First-principles data

compound & symmetry & method & energy of mixing from GaAl3PAs3 and GaIn3PAs3 in the Pmm2 structure [meV/atom] \\
\hline
orthorhombic Al1 As3 Ga1 In2 P1 & Pmm2, #25 & r²SCAN & 10.17 \\